Computed values

1. triclinic La<sub>2</sub>IrAgZn (P-1), neutral Ag on the Ir site, 30-atom cell, chemical potentials of the pure elements: r²SCAN formation energy 1.34 eV
2. RbHg2InTe4 (I222), neutral Te-on-Hg antisite, 32-atom cell, from the pure elements: LDA (remark: doubtful: it includes the strain energy of another functional's geometry) formation energy 0.96 eV
3. tetragonal Th<sub>2</sub>Pd<sub>2</sub>In (P4/mbm), neutral Th on the In site, 30-atom cell, chemical potentials of the pure elements: GGA-PBEsol formation energy 1.66 eV
4. cubic MgY<sub>3</sub>N (Pm-3m), neutral Mg on the Y site, 40-atom cell, chemical potentials of the pure elements: r²SCAN formation energy 1.01 eV